Formula & Functional & As-Br distance to the leaving ligand in the reactant [Å] & Total Wiberg-Mayer bond order to the leaving ligand & Relaxed force constant of the bond that breaks [N/m] & Bader charge on the leaving ligand in the reactant [e] & Electronic dissociation energy to unrelaxed fragments [kJ/mol] \\
\hline
gas-phase reaction AsBr3 → AsBr2 + Br & PBE0-D3(BJ) & 2.331 & 0.95 & 186 & -0.35 & 265 \\